{"compound": "trigonal Mg4Zn4S5Se3", "space_group": "P3m1, No. 156", "system": "neutral selenium-site vacancy (site 3 of 3), 48 atoms per supercell, pure elements as reference", "method": "MACE-MPA-0+D3(BJ) (machine-learned potential)", "formation energy [eV]": 4.0}
{"compound": "hexagonal VMoSi", "space_group": "P-62m, No. 189", "system": "(10-10) facet, d_slab = 17.2 Å", "method": "r2SCAN+SOC", "density of states within about 0.2 eV of the Fermi level [states/eV per atom]": 0.608}
{"compound": "monoclinic Na2ScCrSe4", "space_group": "P2/m, No. 10", "system": "cadmium replacing chromium, 1 out of 4", "method": "HSE06", "remark": "doubtful: the moment doesn't fit the electron count, so bands are partly filled on this k-mesh", "calculated widest gap near the Fermi level [eV]": 1.462, "calculated gap between filled and empty levels [eV]": 0.000, "net spin moment of the cell [μB]": 8.998, "largest spin moment on one atom [μB]": 3.182}
{"compound": "Pb2SnSe2Te", "space_group": "P3m1", "system": "Bi substituting for Sn, 1 in 4", "method": "r2SCAN", "lattice constant a [Å]": 4.443, "lattice constant c [Å]": 10.75, "mean distance from the doped site to its 6 nearest neighbours [Å]": 3.096, "change in volume per atom [%]": 0.400}